Calculated properties

Crystal & Symmetry & Theory & Result \\
\hline
UNi4In & F-43m & r2SCAN & main component V$_{zz}$ of the EFG tensor at Ni -4.78 ×10²¹ V/m²; η of the EFG at Ni 0.13; Ni quadrupolar coupling magnitude 18.7 MHz; highest-frequency Ni NQR line 9.38 MHz; main component V$_{zz}$ of the EFG tensor at In 0.23 ×10²¹ V/m²; η of the EFG at In 0.00 \\
tetragonal Cr$_3$P & I$\bar{4}$ & r2SCAN & main component V$_{zz}$ of the EFG tensor at P 1.70 ×10²¹ V/m²; η of the EFG at P 0.12 \\